Calculated properties

[rev-vdW-DF2] Hf-substituted W(110) (one host atom replaced in the top layer) (remark: this method missed its lab check on pure metals): substitutional energy of Hf at the W site (μ_Hf and μ_W from the pure solids) = -1.16 eV, impurity segregation energy, E(this site) − E(same site type 4.4 Å deep) = -0.83 eV
[ωB97X-D3(BJ)] gaseous RuCl3Br, name: bromotrichlororuthenium (remark: a ground state's spin is unsure): zero-point energy E_ZP = 0.131 eV, lowest normal-mode frequency (harmonic) = 81 cm⁻¹, highest harmonic frequency = 456 cm⁻¹
[RPBE//r2SCAN+rVV10] adsorbate-free Ge-terminated Si(001) surface with 2×1 periodicity, reaction In (adatom) + Ge (top layer) → In (top layer) + Ge (adatom) (incorporation of an adatom), periodic surface cell, 2.36 nm² (remark: not checked against measurements): ΔE of incorporation (negative = energetically favorable) = 0.59 eV
[B2GP-PLYP-D3(BJ)//ωB97X-D3(BJ)] gaseous RuH(PF3)⁻, triplet, anion of: hydrido(trifluorophosphine)ruthenium (remark: the singlet is spin-contaminated, so the true gap is probably about twice this): ΔE_elec(singlet − triplet) = 0.29 eV
[PBEsol] ZrO2:(Gd,Ta) in the polar Pca2₁ phase, on 3.12% and 3.12% of cation sites respectively, zero external stress, random alloy modelled by one Zr30GdTaO64 SQS (remark: not checked against measurements): Hill bulk modulus, B_H = 204 GPa, G_H = 102 GPa
[dielectric-dependent range-separated hybrid r2SCAN] free-standing 2H-MoTe2 monolayer containing Re_Mo beside V_Te: q at E_F = E_VBM + E_g/2 = 0.00 e, most positive stable charge state = 1 e, lowest stable charge state = -1 e
[RPBE on r2SCAN+rVV10 geometries] single Nb adatom on a free-standing pristine 1H-WS2 monolayer (remark: the same calculation in r2SCAN+rVV10 missed its lab check; a lower state that displaces an atom of the sheet isn't counted): E_b at the lowest-energy site, relative to the free atom (positive = bound) = 1.60 eV
[PBEsol on r2SCAN geometries] one excess Mo atom in amorphous Si-rich silicon nitride (SiN) hydrogenated to 13 at.% H, q = +3, midgap Fermi level, mean over the most stable site in each supercell (remark: not checked against measurements; the glass is a bond-switching model; charge or spin leaves the guest in some cells; an electronic state is unsure): solution energy with bulk molybdenum as the reference state = 4.94 eV, solution energy (atomic Mo reference) = -2.18 eV